First-principles data

transition-state theory with Eckart tunneling on PW6B95-D3(BJ)//ωB97X-D3(BJ) gives the gas-phase protolysis Ti(N(CH3)2)2Cl2 + HI → Ti(N(CH3)2)Cl2I + HN(CH3)2 (remark: the same calculation in ωB97M-V missed its lab check on rates; overstated, as the saddle lies below the reactants) a base-10 logarithm of the limiting high-pressure rate constant k_∞ in cm³ molecule⁻¹ s⁻¹ at 100 °C of -12.4, a base-10 logarithm of the limiting high-pressure rate constant k_∞ in cm³ molecule⁻¹ s⁻¹ at 200 °C of -12.6, a base-10 logarithm of the limiting high-pressure rate constant k_∞ in cm³ molecule⁻¹ s⁻¹ at 300 °C of -12.7 and a base-10 logarithm of the limiting high-pressure rate constant k_∞ in cm³ molecule⁻¹ s⁻¹ at 400 °C of -12.8. TASK gives an O vacancy near an interface of the ZrO2/SiO2/Si(001) stack (a-SiO2, 2.7 Å from interface 3, the 2nd SiO2/ZrO2 interface, 1 Si + 1 Zr nearest neighbours) (remark: one site in one model; the same calculation in HSE06 missed its lab check) an E_t − E_v (+1/0), Si of 0.24 eV. B2GP-PLYP-D3(BJ)//ωB97X-D3(BJ) predicts that the gas-phase ion-pair formation e⁻ + InH2(NMe2) → InH2⁻ + NMe2⁺ (rearranged) + e⁻ (remark: not checked against measurements) has a thermodynamic threshold (T = 0 K) of 7.19 eV. r2SCAN ΔSCF on r2SCAN+rVV10 geometries gives a surface O atom (bonded to O and 3 La; 1.4 Å below the adsorbate-free surface's top heavy atom) beside reacted SF6 (split into F4S (on La) and 2 × F (on La)) on hexagonal La2O3 with a bare (0001) surface (surface coverage 0.83 nm⁻²) (remark: its lab check passed, but had no case like this; other products may be lower; a little less sure, as it converged slowly) an O 1s core ionization energy (relative to the vacuum level of the surface with no adsorbate, calibrated using one experimental peak) of 536.16 eV. DLPNO-CCSD(T)/CBS//B3LYP-D4 plus ωB97M-V/SMD solvation gives the aqueous cleavage of the Si-O bond of SiH(CH3)2-OSiH3 (a cluster model of a silylated oxide or low-k film) by HF (3 further explicit waters, etchant at 1 mol/L, associative path) (remark: this method missed its lab check) a Gibbs free energy of the reactant complex relative to the separated reactants at 25 °C of 31.2 kJ mol⁻¹, a free energy ΔG of the reaction intermediate referenced to infinitely separated reactants (adduct, 25 °C) of 95.4 kJ mol⁻¹, a ΔG‡ of TS2 (Si–O scission with 2 H transfers, 25 °C) measured from the separated reactants of 98.8 kJ mol⁻¹ and a product-complex free energy at 25 °C, referenced to the free reactants of 21.9 kJ mol⁻¹. r2SCAN+rVV10 predicts that the reaction Si-O + H2S → Si-SH + H-O of one molecule with one Si-O bond in porous carbon-doped oxide (SiCOH) with a methyl-to-silicon ratio of 2:3 (Si27C18O45H54 supercell) (at one 1.63 Å bond picked for a low product, with the attacked Si bonded to 3 O and 1 C, and the leaving O to 2 Si at an angle of 151° to the bond, with the molecule beside it, before it reacts) (remark: the glass is a bond-switching model) has a Bader charge on the attacked Si atom of 3.16 e, a partial charge (Bader) on the leaving O of -1.65 e, a q_Bader(S of the molecule) of 0.03 e and a Bader charge q(H) of the transferred atom of -0.01 e. r²SCAN gives ZrO2 (polar orthorhombic, No. 29) doped with Mg and W on 3.12% and 3.12% of the cation sites respectively (zero stress, single Zr30MgWO64 SQS cell, homogeneous polarization switching with polar and spacer layers interchanged) (remark: not checked against measurements) a reaction energy of polarization switching, E_final − E_initial, without dopant rearrangement of -1.6 meV per formula unit and a P_sp (half the switching charge along c) of 49.9 μC/cm². HISS predicts that a dangling bond of O3≡Si• type near the SiO2/Si0.5Ge0.5(001) interface (Si0.5Ge0.5 strained to Si) (3.6 Å into the amorphous SiO2 from interface 2, total charge 0, reaction: Si-H + NH3 → Si-NH2 + H2) (remark: one path at one site in one model; an end point may not be fully relaxed; the reactants have a lower arrangement; not checked against measurements) has a forward activation energy of 1.57 eV. HSE06-D3(BJ) on r2SCAN+rVV10 geometries predicts that a bilayer of GaSe-type GaInS2 (S-Ga-In-S from the bottom) on GaSe-type GaInS2 (S-In-Ga-S from the bottom) in AbbA AccA stacking (stacking listed bottom to top, anions in uppercase) (remark: not checked against measurements; sensitive to the layer spacing, which this method didn't relax) has an energy difference from the AbbA BaaB stacking of 101.95 meV per unit cell. transition-state theory on r2SCAN+rVV10 with PBEsol's prefactor predicts that a single Mg adatom at a close-packed step of V(110) (remark: this method missed its lab check on barriers; the search for paths was incomplete; a saddle lies slightly off the traced path; only a scale, as the barrier is under 3 kT) has an edge-diffusion jump rate per path along the base of the step at 400 °C of 1.3e+11 s⁻¹. r2SCAN+rVV10 on r2SCAN geometries predicts that the recoil ejection of SiCl2 from the surface of initially clean Si(100)-p(2×2) (asymmetric dimers) with 8.5 Cl/nm² added (entire SiCl2 fragment knocked perpendicularly away from the surface, initially held by 2 Si–Si bonds with its Si atom 3.57 Å lower than the highest atom, lateral cell area 1.18 nm², 0 K) (remark: the same calculation in r2SCAN missed its lab check on differences between elements' cohesive energies) has an energy cost of removing a neutral SiCl2 group with both fragment and surface held rigid of 4.20 eV. r2SCAN+rVV10 gives the reaction O-SnCl3* + NH3 → O-SnCl2(NH2)* + HCl (co-reactant's ligand exchange; following O-H* + SnCl4 → O-SnCl3* + HCl; the grafted Sn is bonded to one O of the surface) on α-cristobalite SiO2(101) with 4.9 single silanols per nm² (1.63 nm² cell) a TS bond length of the new Sn-N bond of 2.04 angstrom, a TS bond length of the new H-O bond of 1.03 angstrom, a TS bond length of the new H-Cl bond of 1.40 angstrom, a saddle-point distance R(N···H) of the bond broken in the reaction of 1.64 angstrom, a saddle-point distance R(O···H) of the bond broken in the reaction of 1.43 angstrom and a saddle-point distance R(Sn···Cl) of the bond broken in the reaction of 3.39 angstrom. r²SCAN gives a Ti–Cl defect pair (Ti_Si–Cl_C) in 4H-silicon carbide (4H polytype, charge -1, Cs symmetry, atom: the defect's Cl, with 3 Si and 1 Ti as neighbours) (remark: the ground state's spin is unsure) a maximum eigenvalue of the atom's 3×3 on-site Hessian block (all other atoms frozen) of 11.2 eV/Å², a middle eigenvalue of the on-site force-constant matrix with all other atoms held fixed of 10.4 eV/Å² and a lowest eigenvalue of the single-atom Hessian (all other atoms frozen) of 8.11 eV/Å². optB88-vdW on rev-vdW-DF2 geometries predicts that an ordered monolayer of the phosphonic acid C4H11O3P (R-PO(OH)2 → RPO3H* + ½ H2, R = butyl) on clean Rh(111) (remark: this kind of calculation missed its lab check) has a grafting density giving the lowest per-molecule energy (of 3.22, 4.02 and 4.6) of 3.22 molecules/nm². HSE06//r2SCAN+rVV10 gives the reaction H(surface) + HBr(g) → Br(surface) + H2(g) on diamond(100)-(2×1), with one H on each dimer atom, after replacing 15.8 H per nm² by Br (simulation cell with a 1.01 nm² cross-section parallel to the surface) (remark: r2SCAN+rVV10 missed its lab check on metals; a rebuilt layer, which a real surface needn't reach) a mean reaction energy between zero coverage and this coverage of 2.54 eV and an average reaction energy from 11.9 per nm² to this coverage of 3.58 eV. ωB97X-D3(BJ) predicts that the gas-phase protolysis W(NH2)3Cl2 + NH3 → W(NH2)4Cl + HCl has a Δ_rS(298 K, 1 bar) of -0.6 J/(mol K) and a ΔZPE_rxn of -10.3 kJ mol⁻¹. r2SCAN on HSE06 geometries predicts that Co on Hf's site in HfZrO4 (Pc) (polar orthorhombic phase, Hf and Zr in alternate (001) planes, charge 0, spin 5/2, about C1 symmetry, nucleus: O with 1 Co at 2.00 Å, 1 Hf at 2.35 Å and 1 Zr at 2.37 Å, 2.0 Å from the atom with the most spin) (remark: a lower, rearranged state exists; in a test radical the isotropic part was over 25% off the all-electron value) has a Fermi contact hyperfine coupling a_iso of ¹⁷O of -28.8 MHz and an anisotropic ¹⁷O hyperfine coupling constant b (A∥ = a + 2b) of -18.6 MHz. r2SCAN-D4/SMD//B3LYP-D4 with no outer waters and a literature proton hydration energy gives the acid dissociation [La(C6H4O2)(H2O)7]⁺ ⇌ [La(C6H4O2)(OH)(H2O)4] + 2 H2O + H⁺ in water (ligand, in any protonation state: catecholate) (remark: the same calculation in ωB97M-V/SMD missed its lab check; the method's mean absolute error on like measurements is 4.0 log units) a pKa (25 °C) of 13.6. RPBE on r2SCAN+rVV10 geometries gives a short-circuited TiN(111)/Al0.67Sc0.33N(0001)/TiN(111) capacitor with a wurtzite film and Ti-terminated electrodes (8 cation planes thick, ordered alloy with zigzag chains of the rarer cation, rock-salt TiN strained to fit the film, abrupt single-domain model, polarized from bottom to top, with one added N atom in the layer of cation plane 4 from the bottom, one per 55 Å², neutral cell) (remark: not checked against measurements; the electrode is strained by up to 5.6%) a ΔE_f(added N), N2 reference at 0 K, uncorrected of 3.00 eV. DFT-LDA predicts that polar orthorhombic (Pca21) Hf0.5Zr0.5O2 with Gd on 6.25% of the cation sites, Ge on 3.12% of the cation sites and compensating vacancies on 1.56% of the O sites (stress-free, one quasi-random Zr15Hf14Gd2GeO63 cell) (remark: not checked against measurements) has a Hill bulk modulus, B_H of 217 GPa and a Hill-averaged shear modulus of 95 GPa. HISS gives a Si–Al defect pair (Si_N–Al_Si) in beta-silicon nitride (3-coordinate N site, mean N–Si bond length 1.73 Å, spin-only moments 1 μB (charge +3) and 0 μB (charge +2), charge +3 in a higher-lying local minimum) (remark: it has rearranged away from the named sites; one charge is never the lowest (negative U)) a ΔQ in the one-dimensional configuration coordinate diagram (+3/+2) of 1.42 amu^½ Å and a max. atomic displacement, +3/+2 of 0.12 angstrom. B3LYP-D4/C-PCM predicts that the intermediate that forms as HF cleaves the Ga–P bond of an aqueous Ga(OH)2(H2O)-PH2 cluster representing GaP (3 further explicit waters, etchant at 1 mol/L, direct path with no adduct; at this point: with the bond whole and no new group other than water on the metal) has a Ga–P_LG distance (LG: leaving group) of 2.639 angstrom. r2SCAN+rVV10 predicts that the band of the Al-O stretch of OH bonded to Al, Ga and In (mixed with the Ga-O stretch of O bonded to Al, Ga and In; 2 modes per cell) at the reacting site after the step O-H* + O-AlMe2* → (O)2AlMe* + CH4 (earlier: AlMe3 monomer binds at O-H and loses Me as CH4) on amorphous InGaZnO4 with a surface OH density of 6.9 nm⁻² (cell covering 1.2 square nanometres) (remark: one small patch, and a learned potential made the glass; noisy force constants; the product may have lower forms) has a Cartesian interatomic force constant along the bond of 9.7 eV/Å² and a band composition (share of the assigned motion) of 38 %. r²SCAN predicts that an O atom (bonded to 3 In and 1 Zn; 3.47 Å from the defect) at interstitial H (charge -1; as a hydroxyl; nearest metals In at 2.4 Å, In at 2.5 Å, Zn at 2.6 Å, In at 2.7 Å and In at 2.8 Å) in amorphous ternary oxide containing indium and zinc in a mole ratio of 2 to 1 (remark: such values missed their lab check; a learned potential made the glass; it may ionize in a larger cell; metals trap two of the electrons, and in HSE06 such forms are almost never as stable as charge +1; includes a lasting rearrangement of the glass) has a ¹⁷O quadrupole coupling C_Q (eQV_zz/h) of 2.78 MHz and a η_Q of 0.75.